We ran r²SCAN on Au5Ir3Te6 in Cmcm and found that its bulk modulus B0 is 96 GPa.

We ran r²SCANh on Ni8CrNb15O48 in P1 and found that its enthalpy of formation is -2.57 eV/atom.

We ran r²SCAN+rVV10 on the (010) surface plane of F8PdPt in C2 (remark: may be polar) and found that its surface energy σ is 0.59 J/m2.

When Mn2Ni4GaSn in P4/mmm is calculated with r²SCAN, the largest atom-resolved magnetic moment is 3.82 Bohr magnetons, the net magnetization is 1.09 T, the abs((N_↑ − N_↓)/(N_↑ + N_↓)) at EF is 30 % and the energy gain of the FM state over the most stable alternative spin configuration is 34 meV per magnetic atom.

When O9Si4Sr in P21 is calculated with r²SCAN, the net magnetization is 0.00 μ_B/atom.

We ran r²SCAN on As2Au2CaCs in P-3m1 and found that its net magnetization is 0.00 μ_B/atom.

When Bi2CaSrZn in Cmc21 is calculated with r²SCAN+rVV10, the density is 6.59 g/cc, the energy relative to the most stable decomposition products is -17 meV per atom and the atomization energy per atom is 3.02 eV/atom.

We ran r²SCAN+U+rVV10 on B2O6W in P21212 and found that its atomic volume is 11.8 Å3/atom.

When Ag2GeHgSSe3 in Cm is calculated with HSE06+D3, the theoretical smallest direct band-gap energy Eg,dir is 0.85 eV, the theoretical band gap in the presence of spin-orbit coupling is 0.78 eV, the density is 6.42 g/cc and the energy relative to the most stable decomposition products is 24 meV per atom.

We ran r²SCAN on the (001) surface plane of MoO6TeZn in P21212 (remark: on (001), nearest to Mo and O) and found that its activation barrier Ea for dissociative adsorption of H2(g) calculated with the r2SCAN functional is 1.56 eV, its E_ads(dissociated H2, adjacent fragments, r2SCAN) is 1.21 eV and its r²SCAN transition state energy for dissociative chemisorption of H2 is 1.56 eV.

When the (0001) surface plane of Na2NiPt2Si3 in P3m1 (non-spin-polarized) is calculated with r²SCAN+rVV10, the surface energy σ is 0.27 J/m2.

When rhombohedral perovskite AlBiO3 is calculated with DD-RSH-CAM with spin-orbit coupling, the theoretical difference between the lowest direct and fundamental band gaps (E_dir − Eg) in DD-RSH-CAM is 0.00 eV.